{"formula": "PtAg", "sg": "Pmmn", "xc": "PBEsol", "ΔE_f [eV per atom]": 0.00}
{"formula": "VAu6Ni", "sg": "P4/mmm", "xc": "PBEsol+DMFT", "largest persistent d-electron local moment in the paramagnet [Bohr magnetons]": 3.300, "largest instantaneous d-shell magnetic moment [Bohr magnetons]": 3.463}